DFT results

rock-salt GeC(001) surface, 6.5 Å film; revPBE; electron work function: 4.54 eV
VSr2O4, (001) slab, about 13 Å thick; PBEsol; electron work function: 1.85 eV
MoWN2(10-10) surface in P-3m1, 7.3 Å film; r²SCAN+D3(BJ); electron work function: 4.51 eV
MnP-type PdSi in Pnma, (100) surface, 11.1 Å film; rev-vdW-DF2; electron work function: 5.06 eV
Co4ZrCaSi4(010) surface in C2/m, 3.8 Å film; PBEsol; electron work function: 4.32 eV
theta-TaN(11-20) surface in P-6m2, 8.8 Å film; PBE; electron work function: 4.45 eV [experiment: TaN (phase not stated): work function = 4.3 eV (film, approximate, gate metal)]
hcp Ni(10-10) surface, 4.3 Å film; LDA; electron work function: 5.23 eV [experiment: Ni (Fm-3m): work function = 5 eV (approximate, surface before oxidation)]
RuGe(110) surface in Pm-3m, 10.6 Å film; rev-vdW-DF2; electron work function: 5.11 eV
CrTaHfN3(010) surface in Imm2, 8.7 Å film; PBEsol; electron work function: 3.08 eV
Ta3B4(010) surface in Immm, 6.5 Å film; PBEsol; electron work function: 4.70 eV
VAuZn2 in P4/mmm, (110) surface, 3.9 Å film; PBEsol; electron work function: 4.47 eV
D023 Al3Zr(100) surface, 8.0 Å film; r²SCAN; electron work function: 4.32 eV [experiment: Al3Zr (phase not stated): work function = 3.31 eV (1400 K, approximate)]
Y2Ni2SiTe in R3m, (11-20) surface, 4.3 Å film; LDA; electron work function: 3.23 eV
hexagonal WO3(11-20) surface in P6/mmm, 12.3 Å film; BLYP; electron work function: 5.87 eV [experiment: WO3 (P21/c): work function = 6.8 eV (photoemission spectroscopy)]
BiY2O2(101) surface in I4/mmm, 11.1 Å film; PBEsol; electron work function: 2.33 eV
PdNiGeSi, (010) film, about 12 Å thick (on the ordered crystal's own axes), with Sn for the outermost Ge; PBE; electron work function: 4.38 eV
Pt8Ti(001) surface in I4/mmm, 5.9 Å film; PBE; electron work function: 5.30 eV
VWC in Pmn21, (100) surface, 5.9 Å film; PBE; electron work function: 4.21 eV
VScSi4, (110) slab, about 8 Å thick (on the ordered crystal's own axes), with Y for the outermost Sc; r²SCAN (remark: doubtful: the cells may differ in a second way, such as a distortion that only some of them made, so their differences needn't come from the stated change); electron work function: 3.75 eV
FePtNi2 in Pmmm, (110) surface, 4.2 Å film; r²SCAN; electron work function: 5.11 eV
GeS, Cl at the S position (Cl_S) in a sheet, 1 in 16; PBEsol; electron work function: 4.15 eV
Ti2FeS2Se2(010) surface in C2/m, 8.4 Å film; PBE (remark: doubtful); electron work function: 4.70 eV
Co5Fe(11-20) surface in P-6m2, 4.9 Å film; PBEsol; electron work function: 4.49 eV
Ti2HfN3(110) surface in I4/mmm, 8.7 Å film; PBEsol; electron work function: 2.54 eV